reaction Rh(EtCp)* + O* → Rh(cyclo[C(CHCH3)CHCHCHCH])* + OH* on Rh(111) by r²SCAN+rVV10//rev-vdW-DF2 (remark: the same calculation in rev-vdW-DF2 missed its lab check; the barrier may be too low, as DFT didn't follow the whole path; the slab's lower magnetic state isn't used) -> ΔE‡ from the separately adsorbed reactants 1.11 eV
monoclinic HfO2 (P2_1/c), Hf vacancy defect (Vac_{Hf}), charge -1, spin 1/2, about C1 symmetry, nucleus: Hf with 7 O at 1.91 to 2.73 Å, 2.73 Å from the atom with the most spin by DD-PBE0 on HSE06 geometries (remark: the state is in doubt) -> integrated spin magnetization in the atom's Voronoi volume -0.004 electrons
reaction Ir(EtCp)(cod)* + O* → Ir(cyclo[C(CHCH3)CHCHCHCH])(cod)* + OH* on Ir(111) precovered with 5.0 O per nm², 1.61 nm² cell, cod: 1,5-cyclooctadiene by rev-vdW-DF2 -> breaking C-H bond distance at the TS 1.40 Å, hydrogen-oxygen distance in the activated complex (bond being formed) 1.18 Å, absolute value of the transition-state imaginary frequency, frozen slab 1094 cm⁻¹, net atomic Bader charges summed over the adsorbate in the transition state 0.01 e, ZPE(TS) − ZPE(reactant state) -0.22 eV
CsCl-type LuHg (Pm-3m), r2SCAN-optimized geometry by r²SCAN + Boltzmann transport with a constant mean free path (remark: this method missed its lab check) -> normal Hall coefficient at 295 K (low field, negative for n-type conduction) 1.01 ×10⁻¹⁰ m³/C
silanol-terminated SiO2 (α-cristobalite, (101) face) with 4.9 single ≡Si–OH sites per nm², C atom (in C10H23MoN3; bonded to 3 H and N) of the adsorbed product of the step O-Mo(NtBu)2(NMe2)* + O → O-Mo(NtBu)2(NMeCH2)* + OH (earlier: Mo(NtBu)2(NMe2)2 binds at O-H and loses NMe2 as HNMe2), adsorbed at a surface density of 0.61 × 10¹⁴ per cm² by r²SCAN ΔSCF on r²SCAN+rVV10 geometries (remark: its lab check passed, but had no case like this; the product may have lower forms) -> BE(C 1s) relative to E_vac of the surface prior to adsorption (single-line experimental calibration) 291.79 eV
the gas-phase dissociation CoCl(OH) → Co(OH) + Cl by B2GP-PLYP-D3(BJ)//ωB97X-D3(BJ) (remark: not checked against measurements) -> 0 K bond dissociation energy 4.62 eV
α-Al2O3 (R-3c), Al-site W (W_{Al}), lowest-energy configuration for each charge state by DD-r²SCAN (remark: the supercell may bias an open shell's anisotropy; not checked against measurements) -> lowest of the three principal elastic dipole components, charge +1, Fermi level pinned to the VBM (positive = lattice dilation) 11.7 eV, intermediate principal double-force moment of the defect (elastic dipole, positive = expansive), charge +1, Fermi level at the top of the valence band 13.2 eV, P_1 in the +1 charge state for E_F = E_v (elastic dipole principal values ordered P_1 ≥ P_2 ≥ P_3, positive for dilatation of the crystal) 20.1 eV
free-standing (110) slab of tetragonal (P42/nmc) Hf0.5Zr0.5O2 with 6 cation layers, cations ordered in alternating Hf and Zr planes, 1 NH3 added to each face of the 26 Å² surface cell, Miller indices for a 3.6 × 3.6 × 5.2 Å cell by r²SCAN on r²SCAN+rVV10 geometries (remark: not checked against measurements; it may have no barrier to the lower form; only metastable) -> γ_surf (mean of both faces, relative to the crystal and free NH3 at 0 K) 1.2 J m-2, ΔE vs. bulk m-phase (P21/c) and free NH3 at 0 K 446.5 meV per cation, adsorption energy per NH3 relative to the bare film (negative if favorable) -1.148 eV
dissociation of adsorbed SiH2I into adsorbed SiH2 and I on Ni/Si-terminated NiSi(010) (b < a < c setting) by harmonic transition-state theory on optB88-vdW//rev-vdW-DF2 (remark: the same calculation in rev-vdW-DF2 missed its lab check on barriers) -> log10 of the rate constant of the forward reaction in s⁻¹ at 200 °C 9.4, log10 of the rate constant of the forward reaction in s⁻¹ at 300 °C 9.9, log10 of the rate constant of the forward reaction in s⁻¹ at 400 °C 10.2, log10 of the reverse rate constant in s⁻¹ at 300 °C, per site at unit coverages 3.6
bare Si(100), with buckled dimers (p(2×2)), F atom (bonded to Si, and to Si of the surface) of intact adsorbed SiMe3F, coverage 0.85 per nm² by PBEsol ΔSCF on r²SCAN+rVV10 geometries (remark: its lab check passed, but had no case like this; at best metastable, as a reacted form is lower) -> BE(F 1s) relative to E_vac of the surface prior to adsorption (single-line experimental calibration) 692.33 eV
bulk Ru (P63/mmc), etch reaction Ru(s) + 3 Hhfac(g) → Ru(hfac)3(g) + 1.5 H2(g) by RPBE//r²SCAN+rVV10 (remark: only r2SCAN+rVV10 has a lab check's verdict) -> net reaction energy per atom removed 1.28 eV
aqueous cleavage of the Si-P bond of SiH2(OH)-PH2 (a cluster model of phosphorus-doped silicon) by HF, 3 additional explicit H₂O, etchant at 1 mol L⁻¹, associative reaction path by ωB97M-V/SMD//B3LYP-D4 (remark: this method missed its lab check) -> Gibbs energy of activation at 25 °C taken as the largest increase from the reactants or any preceding minimum 54.3 kJ/mol, log10 of the Eyring rate constant per bond (s⁻¹) at 25 °C and 1 M etchant 3.3, log_10 of the per-bond second-order Eyring rate constant (M⁻¹ s⁻¹) at 25 °C in the dilute limit 3.3